Calculated properties

[Bi(CH$_3$N$_5$)$_2$(OH)$_2$(H$_2$O)]⁺(aq), roughly square pyramidal, singlet, ligand bound by 2 ring N, protonated at ring N ×2; ligand, in any protonation state: 5-aminotetrazolate by B3LYP-D4/C-PCM with no outer waters => harmonic frequency of the highest-energy normal mode 3807 cm-1
gas-phase OA reaction Ir(C$_2$H$_4$)(acac) + CH$_3$CH$_2$I → Ir(C$_2$H$_4$)(C$_2$H$_5$)(acac)I, acac: acetylacetonate by ωB97X-D3(BJ) => q$_{Hirshfeld}$(Ir) in the product 0.29 e
OsAl (space group Pm-3m), free-standing 1.91 nm thick (110) film, 9 atomic layers, 300 K, current along [1-10] by r²SCAN (remark: not checked against measurements) => G$_{ball}$/W (ΔE$_F$ = -0.2 eV) 25.0 G₀/nm, G$_{ball}$/W (ΔE$_F$ = -0.1 eV) 24.7 G₀/nm, G$_{ball}$/W (ΔE$_F$ = +0.1 eV) 22.5 G₀/nm, G$_{ball}$/W (ΔE$_F$ = +0.2 eV) 21.1 G₀/nm
In-Ga-O in the amorphous phase (In:Ga at. ratio 2:1), H atom (of a hydroxyl; nearest O at 1.006 and 1.57 Å; its O has In at 2.09 Å (which has 7 O), In at 2.19 Å (6 O), In at 2.36 Å (6 O)) at interstitial H (charge +1; as a hydroxyl; nearest metals In at 2.3 Å, In at 2.5 Å, In at 2.8 Å, In at 2.8 Å and In at 2.8 Å) by HSE06 on r2SCAN geometries (remark: such values missed their lab check, which had only other elements; a learned potential made the glass) => ²H NMR quadrupolar coupling parameter C_Q 0.175 MHz, electric-field-gradient (EFG) asymmetry η 0.05
non-crystalline Ga$_2$O$_3$, O atom (neighbours Ga at 1.85 Å (which has 5 O), Ga at 1.89 Å (4 O), Ga at 1.90 Å (5 O); 2.39 Å from the defect) at an O vacancy (charge +2; the missing O was bonded to 4 Ga; nearest metals Ga at 2.0 Å, Ga at 2.1 Å, Ga at 2.5 Å, Ga at 2.7 Å and Ga at 3.1 Å) by LAK ΔSCF on r2SCAN geometries (remark: not checked against measurements; a learned potential made the glass; without the cell's charged background, about 0.2 eV higher per unit of positive charge) => ΔBE(O 1s) relative to the O mean in the defect-free film 0.39 eV
activated complex of the bimolecular gas-phase abstraction in which HfI$_4$ and GeH$_3$ react to form HfI$_3$ and GeH$_3$I, doublet PES by ωB97X-D3(BJ) => unsigned imaginary frequency ν$_i$ 50 cm-1, Hirshfeld partial charge summed over the first reactant's atoms -0.22 e, net spin population on the first reactant fragment 0.97
amorphous In-Zn oxide (In:Zn = 1:3), O atom (bonded to 1 In and 3 Zn; 3.42 Å from the defect) at interstitial H (charge -1; as a hydroxyl; nearest metals In at 2.5 Å, Zn at 2.5 Å, Zn at 2.6 Å, Zn at 2.6 Å and Zn at 2.7 Å) by LAK on r2SCAN geometries (remark: such values missed their lab check; a learned potential made the glass; it may ionize in a larger cell; metals trap two of the electrons, and in HSE06 such forms are almost never as stable as charge +1; includes a lasting rearrangement of the glass; the sign means little, as η is near 1) => ¹⁷O quadrupole coupling C_Q (eQV_zz/h) -2.58 MHz
wurtzite GaN (space group P63mc), B on Ga's site next to interstitial N, charge +3, Cs symmetry by PBEsol at r2SCAN's lattice => mean separation of the defect's nitrogen atom from 2 neighbouring nitrogen atoms 1.323 angstrom, average distance between the defect B atom and 3 neighboring N atoms 1.466 angstrom
one Re atom on free-standing monolayer 1H-MoTe2 with one Mo vacancy by RPBE on r2SCAN+rVV10 geometries (remark: not checked against measurements; leaving the opening costs more) => penetration barrier through the sheet from the most stable site 5.77 eV
the product complex of the gas-phase ligand exchange Al(CH3)2Cl + BCl3 → Al(CH3)Cl2 + BCl2CH3, singlet by PW6B95-D3(BJ)//ωB97X-D3(BJ) (remark: not checked against measurements) => ΔH(298 K) relative to separated reactants -138.2 kJ mol⁻¹
aqueous reaction Zn(OH)(H$_2$O)$_2$-OSn(OH)$_3$ + HCl (Zn-O scission, cluster model of In, Ga, Zn or Sn oxide, e.g. IGZO, ITO), 3 extra explicit H2O, [preassociated etchant] = 1 M, via initial coordination of the entering group to the metal by PBE0-D3(BJ)/SMD//B3LYP-D4 (remark: this method missed its lab check; the change with temperature is unreliable; the metal has fewer neighbors than in many solids, so may react far more easily than its film; the metal may hold too few waters; ωB97M-V's barriers on metals are below measured ones; forms with a further bridge, which can be much lower, were left out) => log10 of the per-bond transition state theory rate in s⁻¹ at 80 °C with 1 M preformed etchant complex 8.5
(001)-oriented anatase TiO$_2$/SnO$_2$ superlattice, alternating layers 2 and 1 cation planes thick, no external stress, I41/amd structure, ideal anatase setting with a ≤ b by PBEsol on r2SCAN+rVV10 geometries (remark: this method missed its lab check) => optical relative permittivity parallel to a 5.87, bb component of the electronic dielectric tensor 5.87, high-frequency dielectric constant along c 5.44
amorphous InGaZnO_x (In/Ga/Zn molar ratio 1/2/1), In atom (bonded to 5 O; to 6 O without the defect; 2.32 Å from the defect) at an O vacancy holding one H (charge -1; as H on metal; the missing O was bonded to 2 In, 1 Ga and 1 Zn; nearest metals Zn at 1.9 Å, In at 2.3 Å, In at 2.3 Å, Ga at 2.5 Å and In at 3.4 Å) by r²SCAN (remark: such values missed their lab check, which had only other elements; a learned potential made the glass; it may ionize in a larger cell; metals trap two of the electrons, and in HSE06 such forms are almost never as stable as charge +1; the sign means little, as η is near 1) => ¹¹⁵In C_Q 289 MHz, electric-field-gradient (EFG) asymmetry η 0.94
protonolysis reaction Pt(NH$_2$)$_3$F$_3$(g) + NH$_3$(g) → Pt(NH$_2$)$_4$F$_2$(g) + HF(g) by PBE0-D3(BJ)//ωB97X-D3(BJ) (remark: the same calculation in ωB97M-V missed its lab check on transition metals' reaction enthalpies; spin-contaminated) => 298 K reaction enthalpy 1.9 kJ mol⁻¹
aluminum nitride (AlN), (Zr$_\text{Al}$–V$_\text{Al}$) defect complex, charge 0, spin 1, about Cs symmetry, nucleus: Zr with 5 N at 1.95 to 2.57 Å, part of the defect, 4.27 Å from the atom with the most spin by PBEsol on HSE06 geometries (remark: the sign means little, as η is near 1) => C$_Q$(⁹¹Zr) -40.4 MHz
Si vacancy defect near the (111) Si/SiO$_2$ interface, Si side of interface 2, 3.8 Å in, site bound to 4 Si by HSE06 (remark: one site in one model; the defect moves or rebonds away from this site) => net spin magnetic moment in charge state 0 0.00 μ_B, minimum Si–Si distance across the vacancy (q = 0) 2.51 angstrom
CH$_3$CH$_2$CHC(a) → CH$_3$CHCHC(a) + H(a) on the Rh(100) facet by rev-vdW-DF2 (remark: this method missed its lab check) => activation barrier relative to the adsorbed reactant 0.47 eV
MgO(100) at zero adsorbate coverage, top Mg atom (originally bonded to 5 O) carrying 2 SCH3 (the surface has 2 H on its O atoms), lateral cell area of 1.41 nm² by r2SCAN+rVV10 (remark: a state may be metastable) => Bader charge on Mg 1.70 e, overall QTAIM (Bader) charge of the ligands -1.62 e, outward relaxation of the Mg atom 1.12 angstrom, shortest bond distance from the Mg atom to the surface 1.99 angstrom, CN of Mg to the surface (remaining bonds, excluding ligands) 2
gas-phase protolysis Pt(CH3)2(cod) + HBr → Pt(CH3)(cod)Br + CH4, cod: 1,5-cyclooctadiene by ωB97M-V//ωB97X-D3(BJ) (remark: this method missed its lab check on transition metals' reaction enthalpies) => 298 K reaction enthalpy -141.7 kJ mol⁻¹, Gibbs free energy of the products relative to the reactants at 100 °C and 1 bar -140.2 kJ mol⁻¹, Gibbs free energy of the products relative to the reactants at 200 °C and 1 bar -139.3 kJ mol⁻¹, Gibbs free energy of the products relative to the reactants at 300 °C and 1 bar -138.1 kJ mol⁻¹, Gibbs free energy of the products relative to the reactants at 400 °C and 1 bar -136.7 kJ mol⁻¹
N substituting for O near the a-HfO$_2$/a-In$_2$O$_3$ interface, 2.3 Å into the a-In$_2$O$_3$ from interface 1 by HISS (remark: one site in one model; a metastable level in HSE06; the glass itself may hold the carrier; includes a wider rearrangement of the stack; the same calculation in HSE06 missed its lab check) => Fermi level above the amorphous In$_2$O$_3$ VBM at which charge states +4 and +3 have equal formation energy 2.60 eV, Fermi level above the amorphous In$_2$O$_3$ VBM at which charge states +3 and +2 have equal formation energy 2.07 eV, Fermi level above the amorphous In$_2$O$_3$ VBM at which charge states +2 and +1 have equal formation energy 2.69 eV, Fermi level above the amorphous In$_2$O$_3$ VBM at which charge states +1 and 0 have equal formation energy 2.77 eV, Fermi level above the amorphous In$_2$O$_3$ VBM at which charge states 0 and -1 have equal formation energy 2.55 eV
AlSc (space group Pm$\bar{3}$m, no. 221), vacancy-assisted yttrium migration, substitutional on the Sc site, paired with V_Sc by r²SCAN (remark: not checked against measurements; the whole cell distorts, so it may depend on the cell's size; an upper bound; activation energies built on it missed their lab check) => 3D migration barrier 1.68 eV, highest saddle-point energy for solute jumps, relative to the most stable solute–vacancy pair 1.38 eV
gaseous SnH3(hmds), name: (bis(trimethylsilyl)amido)trihydridotin by binary-encounter-Bethe (BEB) theory on G0W0 levels//ωB97X-D3(BJ) (remark: not checked against measurements) => total electron-impact ionization cross section at 10 eV 0.167 Å², total electron-impact ionization cross section at 12 eV 1.14 Å², total electron-impact ionization cross section at 15 eV 4.99 Å², total electron-impact ionization cross section at 20 eV 13.4 Å², total electron-impact ionization cross section at 30 eV 24.6 Å², total electron-impact ionization cross section at 50 eV 32.6 Å²
amorphous InGaZnO4 with 6.9 OH per nm², gain peak (mostly the bend of OH bonded to Al, Ga and In) in the infrared difference spectrum (after less before, reacting groups only, field normal to the surface, 20 cm-1 line width) of the step O-H* + O-AlMe2* → (O)2AlMe* + CH4 (earlier: AlMe3 monomer binds at O-H and loses Me as CH4), 1.2 nm² cell by r2SCAN+rVV10 (remark: such values missed their lab check in r2SCAN+rVV10; one small patch, and a learned potential made the glass; noisy force constants; the product may have lower forms) => ω$_{harm}$ 1161 cm-1
second transition state in the aqueous cleavage of the Si-C bond of SiF3-CH=CH2 (a cluster model of a low-k film, as made or after a plasma) by acid hydrolysis with H3O⁺, 3 further explicit waters, etchant at 1 mol/L, associative path; at this point: Si-O forms, Si-C breaks and 2 H transfers by ωB97M-V/SMD//B3LYP-D4 => Wiberg bond order between the central Si and the leaving C 0.54, intrinsic atomic orbital (IAO) charge on the Si center 1.97 e, intrinsic atomic orbital (IAO) charge of the departing carbon -0.67 e